Computed values

Task: estimate the r2SCAN result for PdAgAuBi [F-43m].
Answer: lightness in the CIE L*a*b* color space 84, redness (a*) -1, b* coordinate in CIELAB colour space 6 and CIELAB chroma C* 6

Task: estimate the r2SCAN result for FeCoPdPt [I-4m2].
Answer: mean atoms-in-molecules (AIM) basin volume for Fe 10.2 Å³, mean atoms-in-molecules (AIM) basin volume for Co 10.8 Å³, mean atoms-in-molecules (AIM) basin volume for Pd 15.2 Å³ and mean atoms-in-molecules (AIM) basin volume for Pt 18.1 Å³

Q: What does r2SCAN give for V2PdPt3 [Pmm2]?
A: The density of states at the Fermi level is 0.53 per eV per atom.

Q: What does r2SCAN give for La3Pd3Ge [Imm2]?
A: The intraband plasma frequency is 2.74 eV, the RMS Fermi velocity is 3.76 ×10⁵ m/s, the ρλ is 26.2 ×10⁻¹⁶ Ω m², the ωp,min is 2.15 eV, the Drude plasma energy (maximum over directions) is 3.03 eV and the ρλ along the most favorable axis is 21.1 ×10⁻¹⁶ Ω m².